When Zr2Pt3In2 in R-3m is calculated with HSE06 hybrid DFT, the energy of formation is -0.9 eV/atom.

We ran r2SCAN meta-GGA on orthorhombic BaNi$_2$P$_4$ and found that its energy of formation is -0.8 eV/atom.

We ran PET-OMat-S+D3(BJ) (machine-learned potential) on KIrSe2 in R-3m and found that its energy of formation is -0.6 eV/atom.

We ran HSE06 hybrid DFT on tetragonal LiCo$_2$P$_2$ in I4/mmm, tetragonal and found that its energy of formation is -0.5 eV/atom.

We ran PET-OMAD-S (machine-learned potential) on orthorhombic SrPtSb$_2$ in Cmmm, orthorhombic and found that its energy of formation is -0.7 eV/atom.

We ran MACE-MPA-0 (machine-learned potential) on YAuSe2 in R-3m and found that its energy of formation is -1.2 eV/atom.

We ran HSE06 hybrid DFT on CdBe3S2Te2 in Pm and found that its energy of formation is -0.7 eV/atom.

We ran PET-MAD-S 1.6 (machine-learned potential) on tetragonal ordered Rb$_{0.5}$Na$_{0.5}$InSi in P4mm, tetragonal and found that its energy of formation is 0.0 eV/atom.

We ran vdW-DF-cx on trigonal ordered Sn$_{0.25}$Si$_{1.25}$Ge$_{0.5}$C in P3m1, trigonal (remark: doubtful: it includes the strain energy of another functional's geometry) and found that its energy of formation is 0.3 eV/atom.

When rhombohedral TiCoGe$_2$Si$_2$ in R3m, rhombohedral is calculated with SevenNet-l3i5 (machine-learned potential), the energy of formation is -0.3 eV/atom.

When orthorhombic CaMgRh$_2$N$_2$ in Fmmm, orthorhombic is calculated with MS-B86bl, the energy of formation is -0.3 eV/atom.

We ran HSE06 hybrid DFT on HfTi2Mo in Immm and found that its energy of formation is 0.0 eV/atom.

We ran r2SCAN meta-GGA on hexagonal RhCu$_3$ in P$\bar{6}$m2, hexagonal and found that its energy of formation is 0.1 eV/atom.

We ran DFT-LDA on trigonal Zn$_6$SeS$_5$ in P31m, trigonal (remark: doubtful: it includes the strain energy of another functional's geometry) and found that its energy of formation is -0.9 eV/atom.

When tetragonal ordered Sc$_{0.125}$Ga$_{0.75}$Al$_{0.125}$N in P$\bar{4}$2m, tetragonal is calculated with r2SCAN meta-GGA, the energy of formation is -0.9 eV/atom.

When rhombohedral Ti$_2$SnN in R$\bar{3}$m, rhombohedral is calculated with mBEEF, the energy of formation is -1.1 eV/atom.